Task: estimate the optB88-vdW//rev-vdW-DF2 result for atomic I adsorbed on Rh(111) precovered with 1.3 hfac per nm² (1.57 nm² cell, hfac: hexafluoroacetylacetonate) (remark: the same calculation in rev-vdW-DF2 missed its lab check on clean surfaces).
Answer: adsorption energy (negative if bound) -3.42 eV

Task: estimate the HSE06-D3//r²SCAN+rVV10 result for B2H6 adsorbed on bare hexagonal La2O3(0001) (coverage 0.83 per nm², reacted: 1 of its B on 1 O, 3 of its H on 1 La, 1 of its B on 1 La, rearranged, and in the adsorbate 1 B-H bond opened) (remark: not checked against measurements; other products may be lower).
Answer: reactive adsorption energy from the gas (negative if exothermic) -1.99 eV